Simulation summary

Zn-site-doped InGaZnO4 (R3m, Sc/(Sc + Zn) = 6.25 at.%, N_Sc = 7.7×10²⁰ cm⁻³), Ga/Zn layer-ordered crystal, periodic neutral dopants, pristine r2SCAN cell, no SOC by r2SCAN (remark: not checked against measurements) => number of free electrons per dopant atom 1